{"formula": "MnCo3Ni6", "sg": "P21/m", "xc": "HSE06", "largest spin moment on one atom [μB]": 3.914}
{"formula": "PtHf3S8", "sg": "P-3m1, #164", "xc": "HSE06", "calculated widest gap near the Fermi level [eV]": 1.496, "calculated gap between filled and empty levels [eV]": 1.496}
{"formula": "(110) ZnAgY4 surface", "sg": "P4/mmm, #123", "case": "12.5 Å thick film", "xc": "r2SCAN", "density of states within about 0.2 eV of the Fermi level [states/eV per atom]": 1.270}
{"formula": "Al3GaB8", "sg": "Fmmm", "xc": "HSE06", "calculated band gap [eV]": 0.00}
{"formula": "Al2NiPt", "case": "(110) film, ~8 Å thick", "xc": "HSE06", "work function [eV]": 4.87}
{"formula": "Au5MgSr", "sg": "I-4m2, #119", "xc": "PBEsol", "lowest optical phonon at the zone centre (negative if imaginary) [cm⁻¹]": 51.43}
{"formula": "(11-20) Sr3SSe2 surface", "sg": "P-3m1, #164", "case": "6.5 Å thick film", "xc": "HISS", "ionization potential [eV]": 4.51}
{"formula": "Sr5Si4", "case": "(010) film, around 7 angstroms thick, outermost strontium swapped out for barium", "xc": "r2SCAN", "work function [eV]": 2.79}
{"formula": "Al6Cu2AgNi", "sg": "Cm, #8", "case": "neutral silver antisite on the aluminum site (Ag_Al) (site 3 of 6), 30-atom host supercell, chemical potentials taken from the elemental phases", "xc": "r2SCAN", "defect formation energy [eV]": 0.23}
{"formula": "(001) HfO2 surface", "sg": "C2/m, #12", "case": "8.1 Å thick film", "xc": "WC", "remark": "doubtful: it includes the strain energy of another functional's geometry", "surface energy [J/m²]": 1.44}
{"formula": "Ga6Te3SeS2", "sg": "Cm, #8", "case": "aluminum atom occupying a gallium lattice site (Al_Ga) (site 4 of 6), 1/18 substitution", "xc": "HSE06+D3(BJ)", "calculated widest gap near the Fermi level [eV]": 1.591, "calculated gap between filled and empty levels [eV]": 1.591}
{"formula": "Ba2NiB2O6", "sg": "C2/m", "case": "(100) surface, 12.3 Å film", "xc": "rMS-RPBEl", "ionization potential [eV]": 3.37}